Relaxed structures from a DFT study of Se on O's site in ZnO (P63mc)

They can include metastable forms and reference structures, such as a clean host or a free molecule. Learned potentials proposed many of the starting structures, and made any amorphous part.

A periodic cell (O149SeZn150, charge +2), relaxed in HSE06:
300
Lattice="16.2469 0 0 -8.1234 14.0702 0 0 0 15.663" pbc="T T T"
Zn 3.463 2.084 0.016
Zn 11.335 4.712 0.007
Zn -6.572 12.842 0.016
Zn 12.85 1.91 0.073
Zn 1.616 4.732 0.06
Zn -1.728 4.8 0.073
Zn 6.458 13.118 0.06
Zn -0.412 2.114 0.307
O 3.212 1.886 1.944
O -6.526 13.159 1.944
O 6.474 1.881 1.967
O 9.726 1.884 1.979
O 12.963 1.889 2.047
O -1.654 4.713 2.047
O 1.606 4.698 2.036
O 4.86 4.693 1.978
O 8.114 4.695 1.969
O 11.354 4.701 1.989
O -3.268 7.519 1.979
O -0.015 7.514 1.979
O 3.241 7.51 1.971
O 6.493 7.507 1.976
O 9.739 7.509 1.969
O -4.891 10.336 1.967
O -1.638 10.328 1.964
O 1.614 10.324 1.972
O 4.865 10.322 1.972
O 8.114 10.328 1.978
O -3.275 13.146 1.963
O -0.015 13.139 1.964
O 3.233 13.14 1.979
O 6.482 13.145 2.036
O -0.082 1.923 2.185
Zn 4.86 0.943 2.599
Zn 8.105 0.938 2.597
Zn 11.325 0.932 2.632
Zn 1.589 0.958 2.63
Zn 3.243 3.775 2.63
Zn 6.496 3.761 2.594
Zn 9.731 3.758 2.611
Zn -1.643 6.61 2.632
Zn 1.615 6.602 2.613
Zn 4.865 6.58 2.602
Zn 8.118 6.569 2.6
Zn 11.359 6.577 2.611
Zn -3.259 9.395 2.597
Zn -0.012 9.395 2.599
Zn 3.236 9.387 2.598
Zn 6.482 9.38 2.602
Zn 9.739 9.378 2.594
Zn -4.885 12.203 2.599
Zn -1.636 12.2 2.582
Zn 1.606 12.197 2.599
Zn 4.838 12.184 2.613
Zn 8.1 12.188 2.63
Zn 14.539 0.92 2.731
Zn -0.026 3.833 2.731
Zn 12.961 3.773 2.652
O 1.615 0.943 4.63
O 4.862 0.947 4.579
O 8.119 0.937 4.578
O 11.359 0.935 4.61
O 3.25 3.751 4.606
O 6.5 3.756 4.574
O 9.744 3.752 4.593
O 12.983 3.76 4.628
O -1.629 6.58 4.61
O 1.62 6.583 4.594
O 4.868 6.573 4.582
O 8.121 6.567 4.582
O 11.37 6.569 4.593
O -3.251 9.384 4.578
O -0.005 9.384 4.583
O 3.242 9.384 4.581
O 6.489 9.382 4.582
O 9.745 9.376 4.574
O -4.888 12.2 4.579
O -1.627 12.195 4.566
O 1.618 12.196 4.583
O 4.857 12.19 4.594
O 8.125 12.194 4.606
O 14.61 0.94 4.706
O -0.008 3.761 4.706
Zn 3.257 1.883 5.225
Zn 6.506 1.884 5.19
Zn 9.733 1.88 5.221
Zn 12.954 1.892 5.247
Zn -1.66 4.719 5.247
Zn 1.641 4.725 5.219
Zn 4.891 4.704 5.199
Zn 8.122 4.695 5.211
Zn 11.352 4.702 5.234
Zn -3.26 7.515 5.221
Zn -0.004 7.519 5.227
Zn 3.25 7.516 5.213
Zn 6.498 7.504 5.204
Zn 9.743 7.502 5.211
Zn -4.878 10.308 5.19
Zn -1.627 10.322 5.203
Zn 1.619 10.321 5.208
Zn 4.863 10.311 5.213
Zn 8.12 10.296 5.2
Zn -6.501 13.122 5.225
Zn -3.243 13.128 5.177
Zn -0.004 13.131 5.203
Zn 3.234 13.128 5.227
Zn 6.477 13.1 5.219
Zn -0.005 1.879 5.282
O 3.275 1.878 7.234
O 6.527 1.884 7.173
O 9.757 1.878 7.205
O 12.982 1.885 7.23
O -1.641 4.698 7.23
O 1.643 4.716 7.201
O 4.9 4.699 7.181
O 8.135 4.689 7.194
O 11.376 4.688 7.217
O -3.247 7.495 7.205
O 0 7.502 7.212
O 3.255 7.507 7.197
O 6.507 7.499 7.186
O 9.754 7.494 7.195
O -4.867 10.289 7.173
O -1.621 10.313 7.188
O 1.626 10.317 7.194
O 4.874 10.311 7.197
O 8.128 10.291 7.181
O -6.488 13.108 7.234
O -3.229 13.12 7.16
O 0.006 13.131 7.188
O 3.251 13.133 7.212
O 6.485 13.103 7.201
O 0.028 1.86 7.36
Zn 1.702 0.893 7.783
Zn 4.939 0.914 7.767
Zn 8.139 0.932 7.814
Zn 11.359 0.931 7.846
Zn 14.556 0.89 7.774
Zn 0.009 3.833 7.774
Zn 3.274 3.795 7.781
Zn 6.516 3.754 7.813
Zn 9.75 3.752 7.829
Zn -1.626 6.581 7.846
Zn 1.634 6.595 7.838
Zn 4.883 6.576 7.812
Zn 8.128 6.563 7.816
Zn 11.374 6.564 7.829
Zn -3.237 9.369 7.814
Zn 0.004 9.383 7.821
Zn 3.247 9.381 7.822
Zn 6.495 9.367 7.812
Zn 9.755 9.363 7.813
Zn -4.821 12.149 7.767
Zn -1.605 12.182 7.811
Zn 1.624 12.189 7.821
Zn 4.854 12.171 7.838
Zn 8.098 12.151 7.781
Zn 12.987 3.758 7.859
O 4.959 0.904 9.751
O 8.162 0.928 9.8
O 11.405 0.935 9.834
O 14.627 0.909 9.807
O 6.511 3.747 9.8
O 9.766 3.748 9.816
O 13.024 3.736 9.847
O 0.027 3.762 9.807
O 3.269 3.816 9.765
O -1.606 6.539 9.834
O 1.632 6.564 9.822
O 4.881 6.579 9.796
O 8.132 6.561 9.802
O 11.385 6.552 9.816
O -3.222 9.351 9.8
O 0.011 9.37 9.807
O 3.251 9.379 9.806
O 6.49 9.367 9.796
O 9.758 9.371 9.8
O -4.803 12.138 9.751
O 8.078 12.145 9.765
O -1.6 12.18 9.796
O 1.638 12.189 9.807
O 4.879 12.189 9.822
Zn 0.009 1.871 9.87
O 1.684 0.904 9.973
Zn 3.447 1.973 10.266
Zn -6.484 12.912 10.266
Zn 6.561 1.876 10.424
Zn 9.773 1.875 10.434
Zn 4.916 4.723 10.425
Zn 8.141 4.689 10.428
Zn 11.386 4.682 10.446
Zn -3.236 7.483 10.434
Zn 0.008 7.506 10.442
Zn 3.259 7.51 10.431
Zn 6.51 7.497 10.424
Zn 9.758 7.489 10.428
Zn -4.843 10.264 10.424
Zn -1.61 10.307 10.426
Zn 1.629 10.315 10.43
Zn 4.874 10.306 10.431
Zn 8.115 10.265 10.425
Zn -3.214 13.111 10.415
Zn 0.017 13.124 10.426
Zn 3.252 13.123 10.442
Zn 13.013 1.869 10.47
Zn -1.611 4.68 10.47
Zn 1.645 4.707 10.45
Zn 6.495 13.106 10.45
Zn 1.864 0.8 12.132
O 3.389 1.935 12.266
O -6.48 12.981 12.266
O 6.541 1.88 12.407
O 9.786 1.876 12.418
O 1.62 4.655 12.439
O 4.896 4.702 12.406
O 8.142 4.687 12.413
O 11.407 4.67 12.434
O -3.231 7.471 12.418
O 0.007 7.487 12.428
O 3.25 7.498 12.417
O 6.509 7.498 12.406
O 9.76 7.489 12.413
O -4.857 10.279 12.407
O -1.62 10.314 12.412
O 1.627 10.317 12.414
O 4.879 10.32 12.417
O 8.124 10.293 12.406
O -3.254 13.135 12.403
O 0.006 13.13 12.412
O 3.267 13.134 12.428
O 6.526 13.153 12.439
O 13.089 1.857 12.462
O -1.563 4.62 12.462
Zn 4.932 0.936 13.021
Zn 8.16 0.933 13.032
Zn 11.396 0.936 13.048
Zn 3.282 3.767 13.028
Zn 6.518 3.757 13.033
Zn 9.762 3.751 13.043
Zn -1.611 6.546 13.048
Zn 4.884 6.578 13.036
Zn 8.13 6.562 13.035
Zn 11.38 6.554 13.043
Zn -3.227 9.35 13.032
Zn 0.006 9.375 13.039
Zn 3.249 9.38 13.038
Zn 6.493 9.365 13.036
Zn 9.753 9.361 13.033
Zn -4.844 12.145 13.02
Zn -1.614 12.188 13.032
Zn 1.632 12.191 13.039
Zn 8.127 12.158 13.028
Zn 13.013 3.743 13.088
Zn 1.637 6.57 13.055
Zn 4.877 12.182 13.055
Zn 14.587 0.863 13.216
O 0.375 1.659 13.188
Zn 0.047 3.82 13.216
Se 1.343 1.1 14.709
O 8.116 0.933 15.016
O 11.322 0.935 15.028
O 4.883 0.96 15.01
O 6.491 3.761 15.023
O 9.737 3.755 15.028
O 3.267 3.877 15.014
O -1.648 6.611 15.028
O 1.61 6.577 15.037
O 4.87 6.606 15.018
O 8.117 6.57 15.022
O 11.364 6.574 15.028
O -3.249 9.389 15.016
O -0.01 9.392 15.022
O 3.233 9.389 15.021
O 6.462 9.363 15.018
O 9.737 9.382 15.023
O 8.024 12.115 15.014
O -4.889 12.174 15.01
O -1.652 12.209 15.017
O 1.609 12.196 15.022
O 4.857 12.201 15.037
O 12.973 3.766 15.072
O 14.48 0.954 15.162
O -0.085 3.867 15.162
Zn 6.533 1.889 15.649
Zn 8.121 4.7 15.65
Zn 9.738 7.501 15.65
Zn -4.868 10.281 15.649
Zn -1.629 10.331 15.643
Zn -3.268 13.143 15.645
Zn -0.013 13.129 15.643
Zn 9.714 1.885 15.659
Zn 4.918 4.765 15.66
Zn -3.274 7.529 15.659
Zn -0.011 7.527 15.658
Zn 3.239 7.522 15.65
Zn 6.498 7.504 15.657
Zn 8.08 10.242 15.66
Zn 1.613 10.324 15.651
Zn 4.853 10.318 15.65
Zn 3.224 13.129 15.658

A periodic cell (O149SeZn150, charge +1, net moment 1 μB), relaxed in HSE06:
300
Lattice="16.2469 0 0 -8.1234 14.0702 0 0 0 15.663" pbc="T T T"
Zn -0.032 1.891 0.035
Zn 6.534 1.891 0.039
Zn 9.759 1.881 0.005
Zn 12.988 1.881 0.004
Zn 1.596 4.71 0.035
Zn 4.904 4.711 0.036
Zn -0.01 7.51 0.004
Zn 3.249 7.514 0.004
Zn 6.508 7.51 0.004
Zn -1.624 10.306 0.004
Zn 1.626 10.319 0.001
Zn 4.872 10.319 0.001
Zn 8.123 10.307 0.004
Zn -6.502 13.096 0.036
Zn -3.244 13.094 0.039
Zn 0.009 13.127 0.006
Zn 3.249 13.131 0.001
Zn 6.49 13.127 0.004
O -0.001 1.876 2.007
O 3.249 1.876 1.972
O 6.501 1.877 2.012
O 9.75 1.878 1.985
O 12.996 1.878 1.984
O -1.627 4.692 1.975
O 1.624 4.691 2.007
O 4.875 4.691 2.008
O 8.126 4.692 1.975
O 11.373 4.691 1.976
O -3.25 7.504 1.976
O -0.003 7.504 1.984
O 3.249 7.507 1.985
O 6.501 7.505 1.984
O 9.748 7.504 1.976
O -4.874 10.315 1.975
O -1.626 10.316 1.985
O 1.624 10.318 1.984
O 4.874 10.318 1.983
O 8.124 10.316 1.984
O -6.499 13.131 2.008
O -3.249 13.13 2.012
O 0.003 13.131 1.987
O 3.249 13.133 1.984
O 6.496 13.131 1.985
Zn 1.629 0.941 2.622
Zn 4.87 0.94 2.622
Zn 8.136 0.932 2.614
Zn 11.373 0.937 2.61
Zn 14.611 0.932 2.611
Zn 3.249 3.747 2.622
Zn -0.013 3.76 2.613
Zn 6.512 3.76 2.615
Zn 9.751 3.756 2.606
Zn 12.994 3.756 2.606
Zn -1.629 6.567 2.606
Zn 1.624 6.579 2.611
Zn 4.875 6.579 2.612
Zn 8.128 6.567 2.606
Zn 11.373 6.566 2.602
Zn -3.251 9.376 2.606
Zn 0.001 9.381 2.61
Zn 3.249 9.385 2.61
Zn 6.498 9.381 2.609
Zn 9.749 9.376 2.606
Zn -4.874 12.179 2.615
Zn -1.614 12.187 2.614
Zn 1.629 12.192 2.61
Zn 4.87 12.192 2.61
Zn 8.113 12.187 2.612
O 1.63 0.942 4.618
O 4.867 0.942 4.619
O 8.13 0.934 4.595
O 11.372 0.937 4.592
O 14.614 0.934 4.592
O 3.249 3.746 4.618
O -0.009 3.758 4.592
O 6.507 3.757 4.594
O 9.749 3.753 4.59
O 12.996 3.753 4.589
O -1.626 6.567 4.589
O 1.624 6.575 4.592
O 4.873 6.575 4.592
O 8.124 6.567 4.59
O 11.372 6.566 4.586
O -3.25 9.379 4.59
O 0.001 9.381 4.592
O 3.249 9.383 4.592
O 6.497 9.381 4.592
O 9.748 9.379 4.59
O -4.874 12.185 4.594
O -1.618 12.191 4.595
O 1.626 12.194 4.593
O 4.871 12.193 4.592
O 8.115 12.19 4.592
Zn -0.019 1.883 5.195
Zn 3.249 1.877 5.247
Zn 6.515 1.882 5.198
Zn 9.753 1.88 5.215
Zn 12.992 1.88 5.215
Zn -1.635 4.696 5.22
Zn 1.609 4.703 5.195
Zn 4.888 4.703 5.196
Zn 8.133 4.696 5.22
Zn 11.372 4.693 5.213
Zn -3.252 7.503 5.213
Zn -0.006 7.508 5.215
Zn 3.249 7.512 5.218
Zn 6.504 7.508 5.214
Zn 9.75 7.503 5.213
Zn -4.875 10.307 5.22
Zn -1.625 10.312 5.215
Zn 1.625 10.319 5.216
Zn 4.873 10.319 5.216
Zn 8.123 10.312 5.214
Zn -6.503 13.114 5.196
Zn -3.247 13.115 5.198
Zn 0.006 13.129 5.219
Zn 3.249 13.132 5.216
Zn 6.492 13.129 5.218
O -0.028 1.888 7.184
O 6.522 1.887 7.187
O 9.752 1.881 7.2
O 12.991 1.881 7.199
O -1.63 4.693 7.204
O 1.6 4.709 7.184
O 4.897 4.709 7.184
O 8.127 4.693 7.204
O 11.372 4.693 7.198
O -3.252 7.504 7.198
O -0.008 7.508 7.199
O 3.248 7.506 7.202
O 6.505 7.507 7.199
O 9.749 7.504 7.198
O -4.875 10.314 7.204
O -1.627 10.313 7.2
O 1.625 10.319 7.201
O 4.872 10.319 7.2
O 8.124 10.312 7.199
O -6.503 13.103 7.184
O -3.247 13.107 7.187
O 0 13.132 7.204
O 3.248 13.132 7.201
O 6.497 13.132 7.202
O 3.247 1.877 7.287
Zn 1.554 0.898 7.731
Zn 4.939 0.901 7.738
Zn 3.248 3.834 7.731
Zn 8.141 0.935 7.824
Zn 11.371 0.936 7.82
Zn 14.601 0.935 7.823
Zn -0.012 3.759 7.826
Zn 6.509 3.759 7.827
Zn 9.752 3.755 7.825
Zn 12.992 3.755 7.824
Zn -1.63 6.569 7.824
Zn 1.617 6.586 7.823
Zn 4.88 6.586 7.823
Zn 8.128 6.569 7.824
Zn 11.372 6.567 7.822
Zn -3.25 9.375 7.825
Zn 0.001 9.382 7.82
Zn 3.249 9.385 7.825
Zn 6.496 9.382 7.82
Zn 9.747 9.375 7.824
Zn -4.875 12.182 7.827
Zn -1.613 12.18 7.824
Zn 1.627 12.193 7.826
Zn 4.87 12.193 7.825
Zn 8.11 12.179 7.823
O 1.58 0.914 9.746
O 3.248 3.804 9.746
O 4.907 0.919 9.757
O 8.128 0.934 9.81
O 11.371 0.935 9.804
O 14.613 0.933 9.808
O 0.008 3.747 9.816
O 6.489 3.747 9.817
O 9.745 3.754 9.81
O 12.998 3.754 9.81
O -1.626 6.564 9.81
O 1.624 6.577 9.808
O 4.873 6.577 9.808
O 8.123 6.564 9.81
O 11.372 6.567 9.807
O -3.252 9.382 9.81
O 0.002 9.384 9.804
O 3.248 9.383 9.811
O 6.495 9.383 9.803
O 9.75 9.381 9.81
O -4.875 12.205 9.817
O -1.619 12.193 9.81
O 1.625 12.194 9.812
O 4.871 12.194 9.811
O 8.114 12.19 9.808
Zn 3.24 1.882 9.861
Zn -0.024 1.877 10.437
Zn 6.519 1.878 10.441
Zn 9.755 1.879 10.427
Zn 12.987 1.879 10.426
Zn -1.628 4.692 10.436
Zn 1.612 4.711 10.437
Zn 4.885 4.71 10.436
Zn 8.125 4.692 10.437
Zn 11.372 4.693 10.432
Zn -3.252 7.504 10.432
Zn -0.008 7.512 10.426
Zn 3.249 7.513 10.436
Zn 6.505 7.511 10.426
Zn 9.75 7.503 10.432
Zn -4.875 10.316 10.437
Zn -1.624 10.311 10.427
Zn 1.624 10.319 10.432
Zn 4.873 10.319 10.432
Zn 8.121 10.31 10.426
Zn -6.511 13.113 10.436
Zn -3.241 13.114 10.441
Zn 0.005 13.129 10.437
Zn 3.248 13.133 10.432
Zn 6.491 13.129 10.436
O -0.108 1.874 12.424
Se 3.249 1.877 12.373
O 6.605 1.873 12.427
O 9.78 1.889 12.411
O 12.964 1.889 12.411
O -1.627 4.691 12.422
O 8.125 4.691 12.423
O 11.372 4.696 12.417
O 1.573 4.785 12.424
O 4.927 4.786 12.423
O -3.255 7.502 12.417
O -0.028 7.527 12.411
O 3.249 7.519 12.427
O 6.526 7.526 12.411
O 9.753 7.501 12.417
O -4.874 10.317 12.423
O -1.62 10.285 12.411
O 1.624 10.318 12.42
O 4.874 10.318 12.42
O 8.118 10.283 12.411
O -6.555 13.039 12.423
O -3.194 13.042 12.427
O 0.013 13.125 12.428
O 3.249 13.133 12.42
O 6.486 13.125 12.427
Zn 9.753 3.76 13.043
Zn 12.991 3.76 13.042
Zn -1.635 6.567 13.042
Zn 8.133 6.567 13.042
Zn 11.372 6.566 13.044
Zn -3.254 9.372 13.043
Zn 3.249 9.397 13.05
Zn 9.752 9.372 13.042
Zn 4.859 12.186 13.05
Zn 1.291 0.744 13.149
Zn 8.215 0.924 13.062
Zn 11.372 0.933 13.052
Zn 14.528 0.924 13.061
Zn -0.007 3.756 13.053
Zn 6.505 3.755 13.055
Zn 3.251 4.139 13.149
Zn 1.59 6.655 13.061
Zn 4.909 6.655 13.061
Zn 0.004 9.384 13.052
Zn 6.493 9.383 13.052
Zn -1.567 12.122 13.062
Zn 8.064 12.12 13.061
Zn -4.874 12.187 13.055
Zn 1.638 12.186 13.05
Zn 5.2 0.75 13.158
O 8.133 0.935 15.045
O 11.373 0.935 15.036
O 14.615 0.935 15.043
O 6.496 3.75 15.042
O 0.004 3.75 15.04
O 9.749 3.751 15.03
O 12.997 3.751 15.029
O -1.624 6.568 15.029
O 1.624 6.573 15.043
O 4.875 6.573 15.043
O 8.122 6.568 15.029
O 11.373 6.566 15.031
O -3.248 9.38 15.03
O 0.003 9.381 15.036
O 3.249 9.383 15.034
O 6.496 9.382 15.036
O 9.746 9.381 15.029
O -4.873 12.198 15.042
O -1.617 12.188 15.045
O 1.628 12.193 15.035
O 4.871 12.193 15.034
O 8.118 12.19 15.043
O 1.595 0.92 15.074
O 4.91 0.917 15.087
O 3.25 3.787 15.074
Zn 3.253 1.874 15.648
Zn -1.634 4.695 15.653
Zn 8.133 4.695 15.654
Zn 11.373 4.692 15.655
Zn -3.251 7.503 15.655
Zn 9.75 7.503 15.655
Zn -4.874 10.308 15.654

A periodic cell (O149SeZn150, charge +1, net moment 1 μB), relaxed in HSE06:
300
Lattice="16.2469 0 0 -8.1234 14.0702 0 0 0 15.663" pbc="T T T"
Zn 9.76 1.881 0.005
Zn 12.985 1.878 0.003
Zn -0.007 7.507 0.001
Zn 3.247 7.507 0.003
Zn 6.509 7.511 0.005
Zn -1.625 10.309 0.001
Zn 1.622 10.316 0
Zn 4.868 10.315 0
Zn 8.12 10.305 0.003
Zn 0.002 13.128 0.003
Zn 3.244 13.128 0
Zn 6.486 13.124 0.002
Zn -0.044 1.886 0.05
Zn 6.548 1.903 0.064
Zn 1.586 4.708 0.056
Zn 4.922 4.718 0.064
Zn -6.512 13.088 0.05
Zn -3.253 13.088 0.056
O -0.012 1.878 2.019
O 3.249 1.875 1.977
O 6.509 1.88 2.026
O 9.749 1.877 1.984
O 12.992 1.877 1.983
O -1.63 4.693 1.977
O 1.618 4.694 2.02
O 4.884 4.696 2.026
O 8.131 4.694 1.977
O 11.374 4.691 1.978
O -3.248 7.504 1.98
O -0.002 7.504 1.981
O 3.247 7.505 1.982
O 6.501 7.504 1.984
O 9.75 7.504 1.978
O -4.874 10.311 1.977
O -1.625 10.316 1.981
O 1.621 10.316 1.982
O 4.871 10.314 1.983
O 8.122 10.312 1.983
O -6.503 13.12 2.019
O -3.249 13.123 2.02
O 0 13.129 1.982
O 3.245 13.131 1.983
O 6.491 13.127 1.983
Zn 1.624 0.937 2.612
Zn 4.871 0.94 2.618
Zn 8.14 0.928 2.622
Zn 11.372 0.935 2.612
Zn 14.604 0.927 2.616
Zn 3.25 3.747 2.617
Zn -0.018 3.759 2.623
Zn 6.52 3.764 2.629
Zn 9.754 3.754 2.61
Zn 12.995 3.753 2.609
Zn -1.627 6.567 2.61
Zn 1.623 6.581 2.621
Zn 4.874 6.585 2.622
Zn 8.129 6.569 2.61
Zn 11.374 6.566 2.605
Zn -3.25 9.377 2.61
Zn -0.001 9.379 2.612
Zn 3.246 9.382 2.611
Zn 6.496 9.38 2.612
Zn 9.748 9.376 2.609
Zn -4.877 12.174 2.623
Zn -1.612 12.184 2.621
Zn 1.625 12.19 2.611
Zn 4.866 12.189 2.61
Zn 8.105 12.183 2.616
O 1.623 0.937 4.604
O 4.874 0.937 4.608
O 8.135 0.93 4.599
O 11.372 0.935 4.594
O 14.608 0.929 4.594
O -0.012 3.758 4.598
O 3.25 3.752 4.608
O 6.512 3.759 4.602
O 9.751 3.752 4.593
O 12.997 3.752 4.593
O -1.625 6.566 4.593
O 1.624 6.578 4.598
O 4.873 6.579 4.599
O 8.125 6.567 4.593
O 11.374 6.566 4.59
O -3.249 9.379 4.593
O -0.001 9.379 4.595
O 3.247 9.381 4.594
O 6.496 9.38 4.594
O 9.748 9.379 4.593
O -4.874 12.18 4.598
O -1.615 12.187 4.599
O 1.624 12.191 4.594
O 4.868 12.19 4.593
O 8.109 12.186 4.594
Zn -0.019 1.879 5.191
Zn 3.247 1.874 5.219
Zn 6.516 1.88 5.196
Zn 9.754 1.879 5.221
Zn 12.991 1.877 5.22
Zn -1.634 4.694 5.227
Zn 1.612 4.7 5.197
Zn 4.887 4.702 5.196
Zn 8.136 4.697 5.228
Zn 11.374 4.692 5.217
Zn -3.251 7.503 5.217
Zn -0.006 7.506 5.223
Zn 3.248 7.511 5.227
Zn 6.505 7.507 5.221
Zn 9.751 7.503 5.217
Zn -4.875 10.307 5.227
Zn -1.625 10.311 5.223
Zn 1.623 10.317 5.219
Zn 4.872 10.317 5.218
Zn 8.122 10.311 5.22
Zn -6.506 13.114 5.191
Zn -3.247 13.115 5.197
Zn 0.005 13.127 5.227
Zn 3.247 13.13 5.218
Zn 6.489 13.126 5.222
O -0.031 1.887 7.174
O 3.248 1.874 7.229
O 6.527 1.889 7.18
O 9.754 1.879 7.205
O 12.991 1.878 7.203
O -1.629 4.692 7.21
O 1.601 4.706 7.182
O 4.9 4.708 7.18
O 8.131 4.694 7.21
O 11.375 4.692 7.201
O -3.249 7.504 7.202
O -0.004 7.506 7.208
O 3.248 7.503 7.211
O 6.505 7.507 7.205
O 9.751 7.504 7.201
O -4.874 10.313 7.21
O -1.625 10.313 7.208
O 1.624 10.317 7.205
O 4.871 10.317 7.203
O 8.123 10.311 7.203
O -6.504 13.099 7.174
O -3.247 13.103 7.182
O -0.001 13.131 7.212
O 3.247 13.129 7.203
O 6.495 13.129 7.206
Zn 1.57 0.906 7.72
Zn 4.924 0.912 7.722
Zn 3.252 3.807 7.722
Zn 8.137 0.938 7.825
Zn 11.373 0.934 7.823
Zn 14.609 0.935 7.824
Zn -0.006 3.751 7.824
Zn 6.508 3.757 7.823
Zn 9.755 3.754 7.827
Zn 12.994 3.752 7.827
Zn -1.629 6.566 7.828
Zn 1.619 6.574 7.828
Zn 4.881 6.577 7.825
Zn 8.129 6.57 7.827
Zn 11.374 6.566 7.824
Zn -3.251 9.375 7.828
Zn 0.001 9.38 7.826
Zn 3.248 9.382 7.828
Zn 6.496 9.382 7.823
Zn 9.747 9.376 7.827
Zn -4.878 12.188 7.824
Zn -1.62 12.185 7.828
Zn 1.626 12.191 7.828
Zn 4.87 12.191 7.827
Zn 8.114 12.183 7.824
O 1.568 0.904 9.703
O 4.927 0.915 9.712
O 3.256 3.809 9.712
O 8.133 0.936 9.813
O 11.373 0.933 9.808
O 14.612 0.931 9.81
O 0.013 3.742 9.82
O 6.495 3.75 9.818
O 9.751 3.756 9.814
O 13.002 3.753 9.814
O -1.625 6.561 9.815
O 1.624 6.566 9.82
O 4.878 6.574 9.813
O 8.129 6.566 9.814
O 11.375 6.567 9.81
O -3.254 9.381 9.815
O -0.001 9.379 9.813
O 3.246 9.378 9.816
O 6.495 9.382 9.808
O 9.752 9.383 9.814
O -4.876 12.209 9.82
O -1.625 12.193 9.82
O 1.622 12.191 9.816
O 4.867 12.19 9.814
O 8.113 12.188 9.81
Zn 3.242 1.871 9.963
Zn -0.006 1.86 10.426
Zn 6.507 1.872 10.42
Zn 9.758 1.881 10.424
Zn 12.992 1.877 10.426
Zn -1.62 4.685 10.434
Zn 1.635 4.688 10.413
Zn 4.875 4.698 10.42
Zn 8.128 4.692 10.434
Zn 11.377 4.694 10.433
Zn -3.251 7.503 10.433
Zn -0.006 7.504 10.424
Zn 3.252 7.506 10.432
Zn 6.508 7.509 10.424
Zn 9.754 7.505 10.433
Zn -4.875 10.324 10.434
Zn -1.627 10.312 10.424
Zn 1.623 10.317 10.433
Zn 4.872 10.316 10.433
Zn 8.122 10.312 10.426
Zn -6.515 13.134 10.426
Zn -3.246 13.141 10.413
Zn 0.004 13.132 10.432
Zn 3.247 13.131 10.433
Zn 6.491 13.127 10.432
O -0.085 1.862 12.424
Se 3.259 1.881 12.369
O 6.599 1.882 12.423
O 9.784 1.892 12.412
O 12.973 1.887 12.413
O -1.61 4.686 12.424
O 1.633 4.702 12.428
O 8.136 4.696 12.423
O 11.384 4.699 12.419
O 4.93 4.774 12.422
O -3.247 7.505 12.42
O -0.012 7.506 12.416
O 3.248 7.502 12.428
O 6.531 7.526 12.412
O 9.762 7.508 12.419
O -4.869 10.332 12.424
O -1.629 10.305 12.416
O 1.617 10.313 12.422
O 4.868 10.311 12.422
O 8.121 10.29 12.413
O -6.553 13.063 12.424
O -3.235 13.132 12.428
O -0.003 13.131 12.428
O 3.24 13.129 12.422
O 6.479 13.12 12.426
Zn 9.764 3.764 13.044
Zn 13 3.757 13.043
Zn -1.634 6.561 13.046
Zn 8.142 6.573 13.044
Zn 11.378 6.569 13.048
Zn -3.258 9.373 13.046
Zn -0.003 9.378 13.047
Zn 3.242 9.387 13.049
Zn 9.755 9.379 13.043
Zn 1.628 12.184 13.049
Zn 4.854 12.182 13.049
Zn 8.223 0.93 13.057
Zn 11.378 0.931 13.051
Zn 14.542 0.919 13.056
Zn -0.006 3.735 13.059
Zn 6.522 3.765 13.056
Zn 1.6 6.618 13.052
Zn 4.917 6.655 13.057
Zn 6.496 9.387 13.051
Zn -1.591 12.146 13.052
Zn 8.067 12.133 13.057
Zn -4.891 12.196 13.059
Zn 1.326 0.764 13.192
Zn 5.245 0.786 13.232
Zn 3.304 4.147 13.232
O 8.129 0.938 15.039
O 11.37 0.932 15.034
O 14.609 0.932 15.04
O 0.003 3.747 15.042
O 12.998 3.749 15.029
O 6.502 3.753 15.043
O 9.753 3.751 15.03
O -1.623 6.566 15.03
O 1.623 6.561 15.031
O 4.877 6.57 15.039
O 8.125 6.57 15.03
O 11.375 6.567 15.033
O -3.248 9.381 15.03
O -0.002 9.379 15.03
O 3.244 9.376 15.032
O 6.492 9.38 15.034
O 9.747 9.381 15.029
O -4.877 12.198 15.042
O -1.629 12.194 15.031
O 1.619 12.191 15.032
O 4.865 12.188 15.033
O 8.112 12.185 15.04
O 1.577 0.91 15.125
O 4.92 0.92 15.128
O 3.257 3.8 15.128
Zn 3.239 1.87 15.648
Zn -1.634 4.693 15.658
Zn 8.141 4.7 15.658
Zn 11.377 4.692 15.658
Zn -3.249 7.504 15.66
Zn 9.753 7.505 15.658
Zn -4.875 10.307 15.658
